DFT results

Ti4NbN5 in I4/m, (001) biaxial strain, ε = +1.5% | GFN1-xTB (tight binding) | atomic volume: 9 Å³/atom
CeAg2Ga2 in I4/mmm | DFT-LDA | net spin moment: 0.1 μ_B/atom
L12 Ag3In in Pm-3m | SevenNet-l3i5 (machine-learned potential) | polycrystalline longitudinal elastic wave velocity vl: 3.067 km/s | transverse sound velocity vt of the polycrystalline aggregate: 0.951 km/s | elastic Debye temperature θD: 120.7 K
B2 LaMg in Pm-3m | DFT (PBEsol) (remark: without LO-TO splitting) | ω_max(Γ): 203 1/cm
In4GaAlN6 in Cm, uniaxial [100] strain of -3.6%, laterally clamped | HSE06@PBE | calculated electronic band gap: 1.7 eV
Sn4SSe2Te in C2/m | DFT (PBEsol) | ⟨dNN⟩ (Sn site, 6-fold coordination): 2.990 Å
LaMnSi2O7 in Cmme | PBE+U | net spin moment: 0.0 μ_B/atom
Tc4Mn3B3 in Cmc21 | DFT (PBE) | atomic volume: 11 Å³/atom
Be3Cd4SeTe6 in Cm | DFT (PBEsol) | density ρ: 5.678 g/cc | mean nearest-neighbour distance: 2.512 Å | lattice parameter along the a axis: 14.16 Å | lattice parameter b: 4.237 Å | c-axis lattice parameter: 12.96 Å | conventional-cell β: 96.47 deg
alpha-germanium(II) telluride | AM05 | calculated electronic band gap: 0.4 eV [expt.: optical gap 0.8 eV (crystalline, approximate absorption edge, probably Burstein-shifted above the true gap)]
rock-salt PbTe in Fm-3m | HSE06 hybrid DFT | calculated minimum direct band gap: 1.205 eV [expt.: smallest direct gap 0.32 eV (rocksalt, 300 K)]
Nd2NiO4 in I4/mmm | HSEsol (remark: not the ground state) | calculated electronic band gap: 0.0 eV
CuPt-ordered InGaP2 | PET-MAD-S 1.6 (machine-learned potential) | atomic volume: 23 Å³/atom
MnZn2Bi2O8 in P21/c | PBE+U | lattice parameter along the a axis: 6.160 Å | lattice parameter b: 8.150 Å | c-axis lattice parameter: 8.448 Å | conventional-cell β: 118.0 deg
AlBN2 in R3m, (0001) biaxial strain, ε∥ = +1%, ε⊥ = 0 | DFT (PBE) | minimum optical phonon frequency ω_min at the Γ point (imaginary modes negative): 303.9 1/cm
Ga2AlPAs2 in P3m1, [0001] axis strained uniaxially by -1.2% | PBE0@PBE | calculated minimum direct band gap: 2.208 eV